Calculated properties

Zn2TiGeO6 (space group R3) by rigid-ion Morse (force field) → shear modulus (Hill average) 113.8 GPa, Young's modulus (Hill average) 290.9 GPa, highest zone-centre vibration of the computed cell 853.9 cm⁻¹, energy of mixing from ZnTiO3 and ZnGeO3 in the R3c structure 1.979 meV/atom, Poisson's ratio (Hill average) 0.279, longitudinal speed of sound in a polycrystal 7.928 km/s
Mg2Mn2S3Se (space group R3m) by PBEsol (remark: not the ground state; doubtful) → mean electron mass 0.15 m_e
Ti3Rh2CoAl3 (space group P-62m) by PBEsol+SOC → density of states within about 0.2 eV of the Fermi level 0.626 states/eV per atom, largest spin moment on one atom 0.424 μB, largest orbital moment on one atom, in size 0.008 μB
SnPbS2 (space group R-3m) by N12 → energy of formation -0.4 eV/atom
PtAu (space group P4/nmm) by MACE-MPA-0 (machine-learned potential) → energy of formation 0.0 eV/atom
wurtzite CdTe, uniaxial [0001] strain of -1% by bond-order (force field) → energy relative to the unstrained cell 0.542 meV/atom, uniaxial stress, positive in tension -0.499 GPa
Si3C (space group P-3m1), uniaxial [11-20] strain of +3% by HSE12s → volume 15 Å³/atom
TiV (space group Pm-3m) by r2SCAN (remark: not the ground state; doubtful) → density of states within about 0.2 eV of the Fermi level 2.177 states/eV per atom, mean Fermi velocity 3.142 10⁵ m/s
Mg2Zn2STe3 (space group Pmm2) by PBEsol → energy of formation -0.7 eV/atom
ScNi2In (space group Fm-3m) by r2SCAN → volume 15 Å³/atom
RbCdIrBr4Cl2 (space group C2), +1.2% (100) biaxial strain by r2SCAN → lowest optical phonon at the zone centre (negative if imaginary) 36.08 cm⁻¹, mean electronic relative permittivity 3.242, long-wavelength refractive index (mean over directions) 1.801
TiZrGe (space group P4/nmm), using the TiVGe cell parameters by r2SCAN → phonon-limited resistivity at 300 K 26 μΩ cm